Simulation summary

formula, space group, system, functional, remark, substitution energy [eV]
Hf₃Zr₂SSe₉, P3m1, "point defect Bi_Se (site 1 of 9), 1 in 36", HSE06+D3(BJ), doubtful: it includes the strain energy of another functional's geometry, 2.93
P4N3Cl11, R3, "O substituting for N, 1 in 6", r2SCAN meta-GGA, -, -0.89
SbSeCl, P6₃mc, "point defect Te_Se, 1 in 18", PET-OMat-S+D3(BJ) (machine-learned potential), -, 0.24
Zr₆Sn₂O, P4/mnc, "point defect Ti_Zr (13-fold site), 1 in 24", DFT (PBEsol), -, 0.37